Formula; Symmetry; Case; Method; Remark; Mean energy to give off all its H2 by the RPA [eV per molecule]
MgNi2H3; Cmce; reaction: emptying_H2; the RPA on a reaction (on r2SCAN's orbitals, with some energies from r2SCAN); with the correction of another form of a product; 0.13
PdK2H4; I4/mmm, No. 139; -; the RPA on a reaction (on r2SCAN's orbitals); -; 1.05